crystal, space group, system, method, remark, result, experiment
Cs2V2Br5Cl, Amm2, -, DFT-HSE06, not the ground state, volume 33.2 Å³/atom, -
WAlB4, #191, -, DFT-r2SCAN, -, volume 8.6 Å³/atom, -
SrHfSe3, #2, -, DD-r2SCANH, -, calculated band gap 1.39 eV, -
SrFeN, #129, -, DFT-PBEsol, -, magnetic moment 1.00 μB/atom, -
Rb2NaZnF6, #225, at the lattice parameters of K2NaZnF6, DFT-HSE06, "doubtful: the average over energy may be far from the value at the Fermi level itself, and can even change the other way", density of states within about 0.2 eV of the Fermi level 0.792 states/eV per atom, -
Ag2GeS3, Cc, +1% biaxial strain in the (010) plane, PET-OMAD-S (machine-learned potential), -, lowest optical phonon at the zone centre (negative if imaginary) 28.95 cm⁻¹, -
K3Sr3P2Sb, #189, -, DFT-PBEsol, -, bulk modulus 29 GPa, -
tetragonal PbO, -, (110) in-plane biaxial strain of +3%, r2SCAN+rVV10, -, calculated band gap 1.73 eV, "unstrained PbO (α, P4/nmm): band gap 1.96 eV (direct)"
MgCdTe2, #123, -, HSEsol, -, volume 26.4 Å³/atom, -
Al2B4N5Sb, #146, at the lattice parameters of Al2B4N5As, B3PW91, -, calculated band gap 3.98 eV, -
KLiMg2Bi2, #99, -, DFT-r2SCAN, -, density 4.485 g/cm³; mean distance to the nearest neighbour 3.086 Å; lattice constant a 4.683 Å; lattice constant c 8.655 Å; mean distance from the Li site to its 9 nearest neighbours 3.340 Å, -
RuCuZn, #129, -, vdW-DF-cx, -, calculated band gap 0.00 eV, -
La5Ag, P4/mmm, "+3% biaxial strain in the (110) plane, other dimensions held", DFT-r2SCAN, -, lowest optical phonon at the zone centre (negative if imaginary) 36.42 cm⁻¹, -
MgYNi2Si2, P-3m1, -, DFT-r2SCAN, -, formation energy -0.66 eV/atom, -
KLiB2O4, #82, -, DFT-PBEsol, -, electron effective mass 0.67 m_e, -
Cd2Ag3, #71, uniaxial strain ε = -4.5% along [001], AM05, -, volume 17.6 Å³/atom, -
Li2TaNbO6, #38, -, TASK, -, hole mass (harmonic mean over directions) 3.414 m_e, -
beta-TaNO, #14, -, SevenNet-0+D3(BJ) (machine-learned potential), -, formation energy -2.03 eV/atom, -
RhPt2Zn, #119, -, PET-OMat-S (machine-learned potential), -, lowest optical phonon at the zone centre (negative if imaginary) 109.6 cm⁻¹, -
HfTaV4, #216, -, DFT-r2SCAN, without LO-TO splitting, highest zone-center phonon 300 cm-1, -
CaPtTe, I41md, -, DFT-r2SCAN, -, density 8.040 g/cm³; mean distance to the nearest neighbour 2.808 Å; lattice constant a 4.312 Å; mean distance from the Ca site to its 12 nearest neighbours 3.371 Å, -
Ba2ZnSeO6, Fm-3m, +1.2% biaxial strain in the (001) plane, DFT-HSE06, -, calculated band gap 1.39 eV, -
La2PdIrGa4, #38, -, BEEF-vdW, doubtful: it relaxed to a cell whose proportions differ from the given one's by over 8%, density of states within about 0.2 eV of the Fermi level 0.751 states/eV per atom, -
SrGa2P2, #194, -, DFT-PBEsol, -, shear modulus (Hill average) 46.42 GPa; Young's modulus (Hill average) 112.8 GPa; elastic constant C11 129.5 GPa; elastic constant C12 37.45 GPa; elastic constant C13 33.90 GPa; elastic constant C33 124.7 GPa, -